First-principles data

compound & symmetry & functional & zero-frequency electronic refractive index & clamped-ion dielectric permittivity ε(∞) & n at 589 nm & long-wavelength birefringence & birefringence at 589 nm & V-number \\
\hline
MgCoGaO$_4$ (magnesium cobalt gallium oxide) & P4$_1$22 & r²SCAN+U shifted to the HSE06 gap & 2.02 & 4.09 & 2.08 & 0.007 & 0.008 & 25 \\